DFT results

We ran HSE06 on a Hf substitutional on Au in intermetallic TiAu4 [#87] (doped with 4.17% hafnium) and found that its density of states within about 0.4 eV of the Fermi level is 0.412 states/eV per atom.

When a neutral In-on-Au antisite (site 4 of 5) in gold indium antimonide Au5In6Sb4 [#1] (calculated in a cell of 30 atoms) is calculated with HSE12s, the density of states within about 0.4 eV of the Fermi level is 0.319 states/eV per atom.

When a Cd substitutional on Ta in Ta2AlC MAX phase (on 1 of 16 sublattice sites) is calculated with PBEsol, the density of states within about 0.4 eV of the Fermi level is 0.306 states/eV per atom.

We ran TM on a Hg substitutional on Cd in intermetallic BaPt2Cd4 [#136] (on 1 of 16 sublattice sites) and found that its density of states within about 0.4 eV of the Fermi level is 0.376 states/eV per atom.

When a neutral vacant Sc site (next to 1 In, 7 Pd and 6 Sc) in intermetallic Sc6Pd5In [#12] (calculated in a cell of 24 atoms) is calculated with HSE03, the density of states within about 0.4 eV of the Fermi level is 0.590 states/eV per atom.

When a neutral vacant Cd site (site 2 of 4) in Cd4SnS3Te2 [#8] (calculated in a cell of 30 atoms) is calculated with PBEsol, the density of states within about 0.4 eV of the Fermi level is 0.242 states/eV per atom.

We ran PBEsol on VSi2O6 [#15] and found that its density of states within about 0.4 eV of the Fermi level is 0.357 states/eV per atom, its spin polarisation near the Fermi level is 99.30 %, its shear modulus (Hill average) is 60.48 GPa, its Young's modulus (Hill average) is 153.8 GPa, its largest spin moment on one atom is 0.836 μB and its Poisson's ratio (Hill average) is 0.272.

We ran r²SCAN on a Rh substitutional on Ir (next to 12 Ir) in intermetallic Ir3Cu [#123] (doped with 8.33% rhodium) and found that its density of states within about 0.4 eV of the Fermi level is 0.823 states/eV per atom.

We ran WC on intermetallic Y6Cu4AgAu [#139] and found that its density of states within about 0.4 eV of the Fermi level is 0.712 states/eV per atom and its energy of mixing from Y3Cu2Au and Y3Cu2Ag in the P4/mmm structure is -1.303 meV/atom.

When a neutral Sn-on-Co antisite (10-fold site) in HfCoSn [P-62c] (36-atom cell) is calculated with r²SCAN, the density of states within about 0.4 eV of the Fermi level is 0.373 states/eV per atom.

When a neutral B interstitial in MnIr3 [I4/mmm] (32-atom cell) is calculated with BEEF-vdW, the density of states within about 0.4 eV of the Fermi level is 0.924 states/eV per atom, the spin polarisation near the Fermi level is -1.86 %, the net spin moment of the cell is 1.024 μB and the largest spin moment on one atom is 2.789 μB.

When a neutral In vacancy (site 4 of 6) in In6P2As3Sb [P3m1] (36-atom cell) is calculated with BEEF-vdW, the density of states within about 0.4 eV of the Fermi level is 0.392 states/eV per atom.